Simulation summary

Task: estimate the r2SCAN result for the Σ17 symmetric tilt CSL boundary with GB plane (334) and rotation axis [1-10] in fcc Ag (remark: a lower structure may exist; may depend on the cell's size).
Answer: minimum Ag-Ag distance 2.72 Å

Task: estimate the r2SCAN result for Ag at the Σ9 (221)[1-10] symmetric tilt grain boundary in fcc Cu (substituting for Cu, 5.21 solute atoms per nm²) (remark: the solute changed the boundary's structure).
Answer: minimum Ag-Ag distance 2.53 Å, minimum Ag-Cu distance 2.72 Å, Bader charge of the Ag solute -0.05 e and grain boundary expansion relative to the clean boundary, measured along the boundary normal 0.18 Å